Computed values

compound & system & functional & remark & result \\
\hline
BSG oxide with a 4:15 B-to-Si atomic ratio (simulation cell Si₃₀B₈O₇₂) & reaction B-O + H2 → B-H + H-O of one molecule with one B-O bond, at one 1.36 Å bond picked as typical, with the attacked B bonded to 3 O, and the leaving O to 1 B and 1 Si at an angle of 125° to the bond, before the molecule comes & r2SCAN+rVV10 & the glass is a bond-switching model & Bader charge of the attacked B 2.42 e; Bader charge of the leaving O -1.61 e \\
amorphous SiBCN (hydrogen content 8 at.%, cell composition Si₂₈B₂₄N₅₄C₈H₁₀) & reaction B-N + HBr → B-Br + H-N of one molecule with one B-N bond, at one 1.47 Å bond picked for a low product, with the attacked B bonded to 3 N, and the leaving N to 3 B at angles of 96° and 118° to the bond, before the molecule comes & r2SCAN+rVV10 & the glass is a bond-switching model & Bader charge of the attacked B 2.28 e; Bader charge of the leaving N -2.25 e \\